formula, symmetry, case, method, remark, result, measured
ordered In0.75Ga0.25S, No. 8, -, rev-vdW-DF2, -, formation enthalpy -0.6 eV atom⁻¹, -
Al2CuCo3, No. 99, "(110) surface, 3.9 Å thick", r2SCAN+rVV10, doubtful, near-EF spin polarization -15.28 %, -
PdTi2N, No. 166, "(11-20) surface, 4.4 Å thick", DFT-PBEsol, -, density of states within about 0.2 eV of the Fermi energy 0.757 states/eV per atom, -
SrCu2O4, I41/a, "Pt substituting for Cu, 1 in 8", hybrid DFT (HSE06), -, cell parameter a 5.998 Å; cell parameter along the c axis 9.508 Å; mean distance between the dopant and its 4 nearest neighbours 1.936 Å; volumetric strain based on volume per atom 2.046 %, -
MgCa5, No. 123, "neutral V_Mg, periodic cell with 24 atoms", TM, -, density of states within about 0.4 eV of the Fermi energy 1.120 states/eV per atom, -
ZrHfS2Te2, -, "Bi_Te (next to 2 Hf and 1 Zr) in a sheet, 8.33% Bi doping", hybrid DFT (HSE06), -, calculated maximum bandgap in the neighbourhood of the Fermi energy 0.523 eV; calculated occupied-unoccupied gap 0.000 eV, -
Ti4TaGe3, I4/mcm, "neutral Ge vacancy (next to 2 Ta and 8 Ti), 32-atom cell, from the pure elements", hybrid DFT (HSE06), doubtful: it includes the strain energy of another functional's geometry, E_form 4.2 eV, -
CdCuLaAs2, No. 156, "neutral V_As (4-fold site), 45-atom supercell, referenced to the pure elements", r2SCAN+SOC, doubtful: it includes the strain energy of another functional's geometry, E_form 2.8 eV, -
VP4, No. 15, "(001) surface, 10.8 Å thick", DFT-PBEsol, -, density of states within about 0.2 eV of the Fermi energy 0.465 states/eV per atom, -
NiPd2Pt2Co3, No. 115, -, r2SCAN+rVV10, -, density of states within about 0.4 eV of the Fermi energy 0.876 states/eV per atom; near-EF spin polarization -67.88 %; maximum local spin moment 2.231 μB, -
Ni2Ru4Sc5Hf, No. 139, -, DFT-PBEsol, -, volumetric mass density 8.119 g/cm^3; average distance from each atom to its closest neighbor 2.723 Å; cell parameter a 4.498 Å; cell parameter along the c axis 18.70 Å; mean Sc–neighbor distance (8 nearest neighbors) 2.732 Å; mean Hf–neighbor distance (8 nearest neighbors) 2.759 Å, -
CuSc4YS8, No. 160, "neutral V_S (next to 4 Sc), 28-atom supercell, referenced to the pure elements", r2SCAN+D3(BJ)-ATM, -, E_form 5.1 eV, -
Zn3Ni2Rh, No. 123, "(101) surface, 5.5 Å thick", hybrid DFT (HSE06), -, density of states within about 0.2 eV of the Fermi energy 0.320 states/eV per atom, -
NpTe, Pm-3m, "(110) surface, 7.8 Å film", HSEsol, -, total magnetic moment per atom 2.4 μ_B/atom, -
AlB3N4, No. 160, "(11-20) surface, 4.0 Å thick", WC, -, valence band maximum below the vacuum level 5.3 eV, -
Al5NP4, No. 82, "neutral V_Al (next to 4 P), periodic cell with 30 atoms", hybrid DFT (HSE06), -, calculated maximum bandgap in the neighbourhood of the Fermi energy 1.044 eV; calculated occupied-unoccupied gap 1.044 eV; total spin moment per cell 3 μB; maximum local spin moment 0.286 μB, -
NiCo8B2Si4, No. 121, "neutral Ni_Co, periodic cell with 30 atoms", DFT (r2SCAN), -, average outward displacement of the defect's nearest neighbors 0.013 Å; displacement d_max of the most displaced host atom 0.035 Å, -
Mo6VNb, No. 123, "Ta_Nb, 1-in-4 replacement", DFT (r2SCAN), -, cell parameter a 4.449 Å; cell parameter along the c axis 6.296 Å; mean distance between the dopant and its 8 nearest neighbours 2.745 Å; volumetric strain based on volume per atom -0.016 %, -
NiIrCr, -, "(010)-oriented film, approximately 8 Å thick, indexed in the unit cell of the ordered structure", DFT (r2SCAN), -, density of states within about 0.2 eV of the Fermi energy 0.946 states/eV per atom, -
Zn2HgMgSe4, No. 8, "Ga_Hg, 1-in-4 replacement", PET-MAD-S 1.6 (machine-learned potential), -, substitution energy -0.7 eV, -
Pd3Au13, Amm2, "neutral Au vacancy (site 3 of 7), 32-atom cell", DFT (r2SCAN), -, density of states within about 0.4 eV of the Fermi energy 0.305 states/eV per atom, -
Ga2Zn2Cu7, No. 44, "(010) surface, 16.2 Å thick", DFT (r2SCAN), -, average distance from each atom to its closest neighbor 2.462 Å; vertical distance between the film's topmost and bottommost nuclei 15.42 Å; minimum interatomic distance 2.410 Å, -
Hg3SSe2, Cmc21, "(100) surface, 12.8 Å film", hybrid DFT (HSE06), -, calculated minimum direct energy gap 1.168 eV, -
PdSr2, No. 140, -, PET-OMAD-S (machine-learned potential), -, formation enthalpy -0.4 eV atom⁻¹, -
CuYS2, No. 156, -, DFT-PBEsol, -, hole effective mass (harmonic mean over directions) 0.408 m0; Voigt–Reuss–Hill shear modulus 37.44 GPa; E_Hill 97.97 GPa; second-order elastic constant C11 149.4 GPa; second-order elastic constant C12 50.49 GPa, -
Zr3AlC2 MAX phase, P63/mmc, "Pb substituting for Zr (6-fold site), 1 in 18", DFT-PBEsol, -, substitution energy 7.6 eV, -
Al2GaV5, No. 139, "(100) surface, 9.1 Å thick", hybrid DFT (HSE06), -, density of states within about 0.2 eV of the Fermi energy 0.506 states/eV per atom, -
Al2In3Ti3, -, "(10-10)-oriented film, approximately 13 Å thick, indexed in the unit cell of the ordered structure", SOGGA, -, density of states within about 0.2 eV of the Fermi energy 0.747 states/eV per atom, -
MoSiC2, No. 115, -, MACE-MPA-0 (machine-learned potential), -, Voigt–Reuss–Hill shear modulus 68.82 GPa; E_Hill 179.6 GPa; second-order elastic constant C11 282.8 GPa; second-order elastic constant C12 45.39 GPa; second-order elastic constant C13 111.6 GPa; second-order elastic constant C33 290.9 GPa, -
Ir4LaB4, No. 86, -, DFT (r2SCAN), -, cell parameter a 7.717 Å; cell parameter along the c axis 3.961 Å, "a = 7.672, c = 3.974 Å (NdCo4B4 type, X-ray diffraction)"
Ga4Zr5, No. 193, "Pb_Ga (8-fold site), 1-in-16 replacement", r2SCAN+SOC, -, substitution energy 1.6 eV, -
BiRh2La2, No. 127, "(100) surface, 11.5 Å thick", DFT (r2SCAN), doubtful, density of states within about 0.2 eV of the Fermi energy 0.636 states/eV per atom, -